DFT results

Q: What does MACE-MPA-0 (machine-learned potential) give for BaLa2Ga3 (P4/mmm)?
A: The G_VRH is 18.94 GPa, the isotropic Young's modulus in the Voigt–Reuss–Hill (VRH) scheme is 48.54 GPa, the stiffness matrix element C11 is 51.24 GPa, the stiffness matrix element C12 is 32.35 GPa, the stiffness matrix element C13 is 28.15 GPa and the stiffness matrix element C33 is 53.05 GPa.

Task: estimate the LDA result for RbSrIrH₆ (No. 216).
Answer: G_VRH 17.50 GPa, isotropic Young's modulus in the Voigt–Reuss–Hill (VRH) scheme 45.94 GPa, stiffness matrix element C11 68.31 GPa, stiffness matrix element C12 27.08 GPa and stiffness matrix element C44 15.69 GPa

Task: estimate the MACE-MPA-0 (machine-learned potential) result for Ca₂PtO₄ (No. 65).
Answer: G_VRH 47.82 GPa, isotropic Young's modulus in the Voigt–Reuss–Hill (VRH) scheme 123.1 GPa, ν (Hill average) 0.288, isotropic aggregate V_P 5.393 km/s, transverse elastic wave velocity in the polycrystal 2.945 km/s and Debye temperature from elastic constants 400.1 K

Q: What does PET-OMAD-S (machine-learned potential) give for scandium tantalate (No. 109)?
A: The G_VRH is 84.37 GPa, the isotropic Young's modulus in the Voigt–Reuss–Hill (VRH) scheme is 221.9 GPa, the stiffness matrix element C11 is 418.1 GPa, the stiffness matrix element C12 is 19.90 GPa, the stiffness matrix element C13 is 132.1 GPa and the stiffness matrix element C33 is 413.1 GPa.

Task: estimate the PET-MAD-S 1.6 (machine-learned potential) result for CsLiTeCl₆ (No. 149).
Answer: G_VRH 8.17 GPa, isotropic Young's modulus in the Voigt–Reuss–Hill (VRH) scheme 20.83 GPa, stiffness matrix element C11 25.58 GPa, stiffness matrix element C12 9.82 GPa, stiffness matrix element C13 10.37 GPa and stiffness matrix element C33 26.45 GPa

Task: estimate the PBEsol result for Rb2Li2PtO4 (C2/m).
Answer: G_VRH 40.18 GPa, isotropic Young's modulus in the Voigt–Reuss–Hill (VRH) scheme 102.3 GPa, ν (Hill average) 0.273, isotropic aggregate V_P 4.488 km/s and transverse elastic wave velocity in the polycrystal 2.506 km/s

Q: What does PET-MAD-S 1.6 (machine-learned potential) give for ZrCu₂Sn (No. 225)?
A: The G_VRH is 25.98 GPa, the isotropic Young's modulus in the Voigt–Reuss–Hill (VRH) scheme is 72.67 GPa, the stiffness matrix element C11 is 140.7 GPa, the stiffness matrix element C12 is 108.8 GPa, the stiffness matrix element C44 is 36.04 GPa and the ν (Hill average) is 0.399.

Q: What does revPBE0 give for Cd₄SSeTe₂ (No. 121)?
A: The G_VRH is 15.78 GPa, the isotropic Young's modulus in the Voigt–Reuss–Hill (VRH) scheme is 42.24 GPa, the stiffness matrix element C11 is 57.01 GPa, the stiffness matrix element C12 is 37.44 GPa, the stiffness matrix element C13 is 37.11 GPa and the stiffness matrix element C33 is 55.58 GPa.

Measurements on ZrO2 (Fm-3m) find a Young's modulus of 200 GPa (cubic, ceramic, 293 K) and a Poisson's ratio of 0.31 (cubic, 298 K). Measurements on ZrO2 (baddeleyite, P21/c) find a shear modulus of 97 GPa. Measurements on ZrO2 (phase not stated) find a longitudinal speed of sound of 7.02 km/s (ceramic, sample density 5.70 g/cm3).
Q: What does PBEsol give for c-zirconia?
A: The G_VRH is 110.2 GPa, the isotropic Young's modulus in the Voigt–Reuss–Hill (VRH) scheme is 289.0 GPa, the relative total energy (P42/nmc phase taken as zero) is 20.77 meV per atom, the ν (Hill average) is 0.311 and the isotropic aggregate V_P is 7.987 km/s.

Q: What does PET-OMAD-S (machine-learned potential) give for CaScS₂ (No. 194)?
A: The G_VRH is 46.11 GPa, the isotropic Young's modulus in the Voigt–Reuss–Hill (VRH) scheme is 116.3 GPa, the stiffness matrix element C11 is 131.4 GPa, the stiffness matrix element C12 is 47.82 GPa, the stiffness matrix element C13 is 58.03 GPa and the stiffness matrix element C33 is 142.8 GPa.

Q: What does PET-OMAD-S (machine-learned potential) give for Pd₃PtAs₈ (No. 148)?
A: The G_VRH is 61.12 GPa, the isotropic Young's modulus in the Voigt–Reuss–Hill (VRH) scheme is 157.5 GPa, the highest zone-center phonon frequency of the computed cell is 264.6 cm-1, the formation energy referenced to the Pa-3 phases of PtAs₂ and PdAs₂ is -1.303 meV per atom, the ν (Hill average) is 0.288 and the isotropic aggregate V_P is 4.891 km/s.

Task: estimate the MACE-MPA-0+D3(BJ) (machine-learned potential) result for As₄Se₄I₃Br (No. 8).
Answer: G_VRH 9.90 GPa, isotropic Young's modulus in the Voigt–Reuss–Hill (VRH) scheme 26.21 GPa, highest zone-center phonon frequency of the computed cell 250.7 cm-1, formation energy referenced to the P21/m phases of AsSeBr and AsSeI 1.671 meV per atom and ν (Hill average) 0.324

Q: What does PET-MAD-S 1.6 (machine-learned potential) give for Ta₁₀MoW (No. 12)?
A: The G_VRH is 48.54 GPa, the isotropic Young's modulus in the Voigt–Reuss–Hill (VRH) scheme is 131.3 GPa, the highest zone-center phonon frequency of the computed cell is 184.1 cm-1, the formation energy referenced to the P2/m phases of Ta₅Mo and Ta₅W is 0.130 meV per atom, the ν (Hill average) is 0.353 and the isotropic aggregate V_P is 3.611 km/s.

Task: estimate the PET-MAD-S 1.6 (machine-learned potential) result for CaMg₂Al₆C₆ (No. 162).
Answer: G_VRH 98.40 GPa, isotropic Young's modulus in the Voigt–Reuss–Hill (VRH) scheme 236.1 GPa, highest zone-center phonon frequency of the computed cell 723.2 cm-1, formation energy referenced to the P-3m1 phases of MgAl₂C₂ and CaAl₂C₂ 14.81 meV per atom, ν (Hill average) 0.200 and isotropic aggregate V_P 9.404 km/s

Task: estimate the PET-OMat-S (machine-learned potential) result for Sr₄ZnAu (No. 123).
Answer: G_VRH 4.70 GPa, isotropic Young's modulus in the Voigt–Reuss–Hill (VRH) scheme 12.98 GPa, stiffness matrix element C11 25.33 GPa, stiffness matrix element C12 21.67 GPa, stiffness matrix element C13 8.14 GPa and stiffness matrix element C33 36.84 GPa

Q: What does MACE-MPA-0 (machine-learned potential) give for HfIr2Cu (P4/mmm)?
A: The G_VRH is 116.8 GPa, the isotropic Young's modulus in the Voigt–Reuss–Hill (VRH) scheme is 303.1 GPa, the stiffness matrix element C11 is 387.3 GPa, the stiffness matrix element C12 is 168.1 GPa, the stiffness matrix element C13 is 205.7 GPa and the stiffness matrix element C33 is 316.0 GPa.

Task: estimate the SevenNet-l3i5 (machine-learned potential) result for RuGe2 (I4/mcm).
Answer: G_VRH 27.50 GPa, isotropic Young's modulus in the Voigt–Reuss–Hill (VRH) scheme 78.25 GPa, stiffness matrix element C11 224.2 GPa, stiffness matrix element C12 152.7 GPa, stiffness matrix element C13 120.7 GPa and stiffness matrix element C33 284.4 GPa

Q: What does PET-MAD-S 1.6 (machine-learned potential) give for BaCaMg₂Au₄Sn₂ (No. 21)?
A: The G_VRH is 19.67 GPa, the isotropic Young's modulus in the Voigt–Reuss–Hill (VRH) scheme is 53.62 GPa, the highest zone-center phonon frequency of the computed cell is 236.7 cm-1, the formation energy referenced to the I-4m2 phases of BaMgAu₂Sn and CaMgAu₂Sn is 13.94 meV per atom, the ν (Hill average) is 0.363 and the isotropic aggregate V_P is 3.265 km/s.

Q: What does PET-OMAD-S (machine-learned potential) give for ZrTa₂AlC₂ (No. 194)?
A: The G_VRH is 122.0 GPa, the isotropic Young's modulus in the Voigt–Reuss–Hill (VRH) scheme is 299.8 GPa, the stiffness matrix element C11 is 327.2 GPa, the stiffness matrix element C12 is 99.19 GPa, the stiffness matrix element C13 is 122.0 GPa and the stiffness matrix element C33 is 316.3 GPa.

Q: What does r2SCAN give for Co2Ir (P-6m2) (remark: not the ground state; doubtful)?
A: The G_VRH is 109.7 GPa, the isotropic Young's modulus in the Voigt–Reuss–Hill (VRH) scheme is 289.0 GPa, the stiffness matrix element C11 is 422.1 GPa, the stiffness matrix element C12 is 227.5 GPa, the stiffness matrix element C13 is 154.8 GPa and the stiffness matrix element C33 is 456.6 GPa.

Task: estimate the PBEsol result for SnGeSi₄ (No. 119).
Answer: G_VRH 50.27 GPa, isotropic Young's modulus in the Voigt–Reuss–Hill (VRH) scheme 124.0 GPa, stiffness matrix element C11 152.5 GPa, stiffness matrix element C12 27.52 GPa and stiffness matrix element C13 52.20 GPa

Task: estimate the SevenNet-l3i5 (machine-learned potential) result for MgCdZnTeO6 (R3).
Answer: G_VRH 54.49 GPa, isotropic Young's modulus in the Voigt–Reuss–Hill (VRH) scheme 142.8 GPa, stiffness matrix element C11 235.2 GPa, stiffness matrix element C12 113.2 GPa, stiffness matrix element C13 72.08 GPa and stiffness matrix element C33 170.9 GPa

Task: estimate the PET-OMAD-S (machine-learned potential) result for Sc5YN6 (Pmmm).
Answer: G_VRH 153.5 GPa, isotropic Young's modulus in the Voigt–Reuss–Hill (VRH) scheme 364.5 GPa, ν (Hill average) 0.187, isotropic aggregate V_P 9.203 km/s, transverse elastic wave velocity in the polycrystal 5.708 km/s and Debye temperature from elastic constants 825.7 K

Task: estimate the PET-OMat-S (machine-learned potential) result for TiTaNb (I4mm).
Answer: G_VRH 13.98 GPa, isotropic Young's modulus in the Voigt–Reuss–Hill (VRH) scheme 40.49 GPa, stiffness matrix element C11 172.4 GPa, stiffness matrix element C12 96.59 GPa, stiffness matrix element C13 120.2 GPa and stiffness matrix element C33 154.4 GPa

Task: estimate the SevenNet-0 (machine-learned potential) result for Mg₇ZnSn₄ (No. 215).
Answer: G_VRH 12.29 GPa, isotropic Young's modulus in the Voigt–Reuss–Hill (VRH) scheme 33.00 GPa, stiffness matrix element C11 49.12 GPa, stiffness matrix element C12 28.01 GPa, stiffness matrix element C44 13.60 GPa and ν (Hill average) 0.343

Q: What does PET-MAD-S 1.6 (machine-learned potential) give for Cd₃AlGa₂Sb₃Te₃ (No. 8)?
A: The G_VRH is 20.46 GPa, the isotropic Young's modulus in the Voigt–Reuss–Hill (VRH) scheme is 52.79 GPa, the highest zone-center phonon frequency of the computed cell is 289.9 cm-1, the formation energy referenced to the R3m phases of CdAlSbTe and CdGaSbTe is 1.680 meV per atom, the ν (Hill average) is 0.290 and the isotropic aggregate V_P is 3.579 km/s.

Task: estimate the PET-MAD-S 1.6 (machine-learned potential) result for TiWV₂Ge₂ (No. 99) (remark: doubtful: the cell is unstable against strain in DFT).
Answer: G_VRH 50.23 GPa, isotropic Young's modulus in the Voigt–Reuss–Hill (VRH) scheme 137.9 GPa, stiffness matrix element C11 216.7 GPa, stiffness matrix element C12 209.4 GPa, stiffness matrix element C13 105.1 GPa and stiffness matrix element C33 350.1 GPa

Task: estimate the PET-OMat-S (machine-learned potential) result for ScZr₄ (No. 87).
Answer: G_VRH 29.79 GPa, isotropic Young's modulus in the Voigt–Reuss–Hill (VRH) scheme 79.01 GPa, stiffness matrix element C11 110.2 GPa, stiffness matrix element C12 56.08 GPa, stiffness matrix element C13 60.41 GPa and stiffness matrix element C33 107.1 GPa

Task: estimate the Stillinger-Weber (force field) result for HgZn₂S₃ (No. 186).
Answer: G_VRH 26.94 GPa, isotropic Young's modulus in the Voigt–Reuss–Hill (VRH) scheme 73.15 GPa, stiffness matrix element C11 128.2 GPa, stiffness matrix element C12 66.73 GPa, stiffness matrix element C13 64.01 GPa and stiffness matrix element C33 126.5 GPa

Q: What does PBEsol give for RbLiTeI₆ (No. 149)?
A: The G_VRH is 3.65 GPa, the isotropic Young's modulus in the Voigt–Reuss–Hill (VRH) scheme is 9.64 GPa, the stiffness matrix element C11 is 18.37 GPa, the stiffness matrix element C12 is 8.12 GPa and the stiffness matrix element C13 is 7.22 GPa.

Task: estimate the MACE-MPA-0 (machine-learned potential) result for Ag2SnCdCl6 (R3).
Answer: G_VRH 5.73 GPa, isotropic Young's modulus in the Voigt–Reuss–Hill (VRH) scheme 16.34 GPa, stiffness matrix element C11 50.59 GPa, stiffness matrix element C12 34.17 GPa, stiffness matrix element C13 31.22 GPa and stiffness matrix element C33 44.67 GPa

Task: estimate the LDA result for Ba2RhVO6 (Fm-3m).
Answer: G_VRH 101.4 GPa, isotropic Young's modulus in the Voigt–Reuss–Hill (VRH) scheme 260.9 GPa, stiffness matrix element C11 328.1 GPa, stiffness matrix element C12 141.2 GPa and stiffness matrix element C44 107.1 GPa